Calculated properties

formula; system; theory; remark; result
amorphous SiO₂ with 4.1 OH/nm²; reaction OH* + HexSH → C6H13S* + H2O (HexSH = hexanethiol), 1.45 nm² cell, gas at 10 Pa; transition-state theory on r2SCAN+rVV10; "not checked against measurements; one patch of a glass that a learned potential made; the slab has a lower form"; "Ea for desorption of the gaseous product (Arrhenius, 250 °C) 0.26 eV; base-10 logarithm of the Arrhenius A factor for release of the gaseous product from the surface, in s⁻¹, at 250 °C 14.3; log10 of the desorption rate constant of the gaseous product in s⁻¹ at 250 °C 11.8"
β-Si₃N₄(0001) with surface group densities of 6.0 nm⁻² (OH) and 6.0 nm⁻² (NH); reaction Mo(cht)(CO)3 → Mo(cht)(CO)2* + CO (Mo(cht)(CO)3 = tricarbonyl(cycloheptatriene)molybdenum), 1.50 nm² cell, gas at 10 Pa; transition-state theory on ωB97M-V//r2SCAN+rVV10; "not checked against measurements; the slab has a lower form"; "Ea for desorption of the gaseous product (Arrhenius, 250 °C) 0.11 eV; log10 of the desorption rate constant of the gaseous product in s⁻¹ at 250 °C 12.5"
amorphous Ta2O5 with 4.7 OH per nm²; reaction O-H* + Hf(MeCp)2Me(OMe) → O-Hf(MeCp)2(OMe)* + CH4 (Hf(MeCp)2Me(OMe) = methoxo(methyl)bis(methylcyclopentadienyl)hafnium), 1.27 nm² cell, gas at 10 Pa; transition-state theory on optB88-vdW//r2SCAN+rVV10; "not checked against measurements; one patch of a glass that a learned potential made; the slab has a lower form"; "Ea for desorption of the gaseous product (Arrhenius, 250 °C) 0.16 eV; log10 of the desorption rate constant of the gaseous product in s⁻¹ at 250 °C 11.7"
clean (110) facet of Mo; "reaction C4H4N* + H2 → pyrrole + H* at a full inhibitor layer of pyrrole (bound by pyrrole → C4H4N* + ½ H2; 4.6 per nm²), 1.54 nm² cell, gas at 10 Pa"; transition-state theory on rev-vdW-DF2//r2SCAN+rVV10; r2SCAN+rVV10 missed its lab check on layers' densities and losses; "Ea for desorption of the gaseous product (Arrhenius, 250 °C) 0.46 eV; log10 of the desorption rate constant of the gaseous product in s⁻¹ at 250 °C 11.2"
amorphous Al₂O₃ with 7.2 OH/nm²; reaction O-H* + RuCp2 → O-Ru(C5H5)* + CpH (RuCp2 = bis(cyclopentadienyl)ruthenium), 1.11 nm² cell, gas at 10 Pa; transition-state theory on r2SCAN+rVV10; "not checked against measurements; one patch of a glass that a learned potential made; the slab has a lower form"; "Ea for desorption of the gaseous product (Arrhenius, 250 °C) 0.85 eV; base-10 logarithm of the Arrhenius A factor for release of the gaseous product from the surface, in s⁻¹, at 250 °C 18.5; log10 of the desorption rate constant of the gaseous product in s⁻¹ at 250 °C 10.3"
(0001) surface of wurtzite CoO bearing 5.7 bridging OH groups per square nanometre, representing cobalt native oxide; reaction O-H* + HfCp(OMe)3 → O-Hf(C5H5)(OMe)2* + MeOH (HfCp(OMe)3 = (cyclopentadienyl)trimethoxohafnium), 1.40 nm² cell, gas at 10 Pa; transition-state theory on optB88-vdW//r2SCAN+rVV10; "not checked against measurements; this method nearly closes the oxide's gap"; "Ea for desorption of the gaseous product (Arrhenius, 250 °C) 0.68 eV; log10 of the desorption rate constant of the gaseous product in s⁻¹ at 250 °C 10.5"
Cu2O(100) with 5.6 bridging OH per nm² (a model of copper's native oxide); reaction O-H* + Si(nPr)(OMe)3 → O-Si(nPr)(OMe)2* + MeOH (Si(nPr)(OMe)3 = trimethoxy(propyl)silane), 1.43 nm² cell, gas at 10 Pa; transition-state theory on r2SCAN+rVV10; not checked against measurements; "Ea for desorption of the gaseous product (Arrhenius, 250 °C) 0.53 eV; base-10 logarithm of the Arrhenius A factor for release of the gaseous product from the surface, in s⁻¹, at 250 °C 16.4; log10 of the desorption rate constant of the gaseous product in s⁻¹ at 250 °C 11.3"
amorphous InGaZnO₄ with 6.9 OH/nm²; reaction O-H* + Hf(NMe2)4 → O-Hf(NMe2)3* + HNMe2 (Hf(NMe2)4 = tetrakis(dimethylamido)hafnium), 1.16 nm² cell, gas at 10 Pa; transition-state theory on HSE06-D3(BJ)//r2SCAN+rVV10; "not checked against measurements; a lower, reacted state exists; one patch of a glass that a learned potential made; the slab has a lower form"; "Ea for desorption of the gaseous product (Arrhenius, 250 °C) 0.68 eV; log10 of the desorption rate constant of the gaseous product in s⁻¹ at 250 °C 12.1"